When HfCl4 adsorbed on amorphous HfO2 with 6.7 OH per nm² (1.19 nm² cell) is calculated with rev-vdW-DF2//r2SCAN+rVV10 (remark: not checked against measurements; one patch of a glass that a learned potential made), the molecular adsorption energy (negative if bound) is -2.36 eV.
When a Zn atom (bonded to 5 O at 1.93 to 2.26 Å) in low-density amorphous structure of InGaZnO4 at 5.53 grams per cubic centimetre (defect-free, quenched sample 5) is calculated with HSE06 on r2SCAN geometries (remark: such values missed their lab check; a learned potential made the glass), the quadrupole coupling C_Q of ⁶⁷Zn is 25.0 MHz.
We ran r²SCAN on an In atom (neighbours O at 2.06, 2.09, 2.10, 2.10 and 2.32 Å; nearest metal Zn at 2.85 Å; 2.62 Å from the defect) at interstitial H (charge 0; as H on metal; nearest metals Zn at 2.2 Å, In at 2.5 Å, In at 2.6 Å, In at 2.9 Å and Zn at 3.0 Å) in amorphous oxide of In and Zn in the atomic ratio 1:2 (remark: a learned potential made the glass; the structure isn't a minimum in HSE06; this method's Ga and In couplings were 30 to 70% too small in two measured radicals; the isotropic part lacks core polarization; this form is never the stable one in HSE06) and found that its isotropic ¹¹⁵In hyperfine coupling is -73.7 MHz, its principal ¹¹⁵In hyperfine value (smallest in size) is -72.8 MHz, its principal ¹¹⁵In hyperfine value (middle in size) is -73.9 MHz and its principal ¹¹⁵In hyperfine value (largest in size) is -74.4 MHz.
When the reaction COOH* → CO2* + H* on Al-terminated γ-TiAl(110) is calculated with rev-vdW-DF2 (remark: this method missed its lab check), the activation barrier from the adsorbed reactant is 0.63 eV.